First-principles data

surface dissociation of adsorbed P2 to 2 adsorbed P atoms on the silicon-terminated (10-12) facet of NbSi2 / rev-vdW-DF2 / d(P–P) at the saddle point for the bond being cleaved: 2.85 angstrom / TS imaginary mode frequency with a frozen slab (absolute value): 99 cm^-1 / net Bader charge of the adsorbate at the transition state: -1.69 e / E_ZPE(TS) − E_ZPE(IS): -0.02 eV